Simulation summary

Zr$_{3}$AgAu$_{5}$Al$_{3}$ (Imm2) | optB88-vdW | V/N 18 Å³/atom
Y$_{2}$O$_{2}$Te (I4/mmm), -0.8% uniaxial strain along [100] | DFT-PBEsol | V/N 19 Å³/atom
Al$_{2}$NP (R3m), -1.5% biaxial strain in the (0001) plane | DFT-r2SCAN (remark: without LO-TO splitting) | maximum zone-center phonon frequency (no LO-TO splitting) 663 cm⁻¹
RuPSe (P2$_{1}$/c), +2.25% biaxial strain in the (001) plane | DFT-PBEsol | V/N 17 Å³/atom